| compound | symmetry | case | theory | Voronoi atomic spin population ρ [electrons] |
|---|---|---|---|---|
| rutile SnO2 | P42/mnm | Ga on Sn's site next to interstitial H, charge +1, spin 1/2, about C1 symmetry, nucleus: Sn with 6 O at 2.00 to 2.18 Å, 2.18 Å from the atom with the most spin | DD-PBE0 on HSE06 geometries | -0.006 |